Al(dmap)(CH3)2 adsorbed on Al/Cu-terminated θ-CuAl2(101) (dmap: 1-dimethylamino-2-propoxide) was studied in detailed balance with unit sticking on optB88-vdW//rev-vdW-DF2 (remark: the same calculation in rev-vdW-DF2 missed its lab check on binding energies), where its log10 of the thermal desorption rate constant k<sub>des</sub> in s⁻¹ at 200 °C equals 1.8, its log10 of the thermal desorption rate constant k<sub>des</sub> in s⁻¹ at 300 °C equals 4.6 and its log10 of the thermal desorption rate constant k<sub>des</sub> in s⁻¹ at 400 °C equals 6.5.
AlCl on the mixed aluminum/ruthenium-terminated RuAl (110) surface was studied in detailed balance with unit sticking on RPBE//rev-vdW-DF2 (remark: the same calculation in rev-vdW-DF2 missed its lab check on binding energies), where its log10 of the thermal desorption rate constant k<sub>des</sub> in s⁻¹ at 200 °C equals -11.4, its log10 of the thermal desorption rate constant k<sub>des</sub> in s⁻¹ at 300 °C equals -6.7 and its log10 of the thermal desorption rate constant k<sub>des</sub> in s⁻¹ at 400 °C equals -3.4.
Within detailed balance with unit sticking on rev-vdW-DF2, Al(N(CH3)2)Cl2 adsorbed on Al/Cu-terminated η2-CuAl(001) (axes b < c < a) (remark: this method missed its lab check on binding energies) is found to have a log10 of the thermal desorption rate constant k<sub>des</sub> in s⁻¹ at 200 °C of -9.1, a log10 of the thermal desorption rate constant k<sub>des</sub> in s⁻¹ at 300 °C of -4.4 and a log10 of the thermal desorption rate constant k<sub>des</sub> in s⁻¹ at 400 °C of -1.1.
Within detailed balance with unit sticking on r2SCAN+rVV10//rev-vdW-DF2, CH<sub>3</sub>C(CH<sub>2</sub>)NH<sub>2</sub>(ads) on NiAl(100) with Al termination (remark: the same calculation in rev-vdW-DF2 missed its lab check on binding energies) is found to have a log10 of the thermal desorption rate constant k<sub>des</sub> in s⁻¹ at 200 °C of -10.4, a log10 of the thermal desorption rate constant k<sub>des</sub> in s⁻¹ at 300 °C of -5.3 and a log10 of the thermal desorption rate constant k<sub>des</sub> in s⁻¹ at 400 °C of -1.8.
AlH(N(CH3)2)2 adsorbed on Al-terminated D023-ZrAl3(110) was studied in detailed balance with unit sticking on r2SCAN+rVV10//rev-vdW-DF2 (remark: the same calculation in rev-vdW-DF2 missed its lab check on binding energies), where its log10 of the thermal desorption rate constant k<sub>des</sub> in s⁻¹ at 200 °C equals -14.6, its log10 of the thermal desorption rate constant k<sub>des</sub> in s⁻¹ at 300 °C equals -8.6 and its log10 of the thermal desorption rate constant k<sub>des</sub> in s⁻¹ at 400 °C equals -4.5.
HI adsorbed on Al-terminated Ni2Al3(10-11) was studied in detailed balance with unit sticking on r2SCAN+rVV10//rev-vdW-DF2 (remark: the same calculation in rev-vdW-DF2 missed its lab check on binding energies; some starts fell apart, so it may be short-lived), where its log10 of the thermal desorption rate constant k<sub>des</sub> in s⁻¹ at 200 °C equals 10.6, its log10 of the thermal desorption rate constant k<sub>des</sub> in s⁻¹ at 300 °C equals 11.2 and its log10 of the thermal desorption rate constant k<sub>des</sub> in s⁻¹ at 400 °C equals 11.7.
CH<sub>2</sub>CF<sub>2</sub>(ads) on Ir(100) was studied in detailed balance with unit sticking on optB88-vdW//rev-vdW-DF2 (remark: the same calculation in rev-vdW-DF2 missed its lab check on binding energies), where its log10 of the thermal desorption rate constant k<sub>des</sub> in s⁻¹ at 200 °C equals 0.1, its log10 of the thermal desorption rate constant k<sub>des</sub> in s⁻¹ at 300 °C equals 3.0 and its log10 of the thermal desorption rate constant k<sub>des</sub> in s⁻¹ at 400 °C equals 5.1.
Within detailed balance with unit sticking on rev-vdW-DF2, Sc(Me-amd)3 adsorbed on Sc/Si-terminated ScSi(010) (axes c < a < b) (Me-amd: N,N'-dimethylacetamidinate) (remark: this method missed its lab check on binding energies) is found to have a log10 of the thermal desorption rate constant k<sub>des</sub> in s⁻¹ at 200 °C of -19.2, a log10 of the thermal desorption rate constant k<sub>des</sub> in s⁻¹ at 300 °C of -11.8 and a log10 of the thermal desorption rate constant k<sub>des</sub> in s⁻¹ at 400 °C of -6.7.